Calculated properties

## cubic CaO (100)/tetragonal AuI (001) junction
r2SCAN+rVV10 results
work of separation: 0.311 J/m^2
shortest interfacial contact distance: 3.05 Å
interface dipole potential step ΔV: -0.350 eV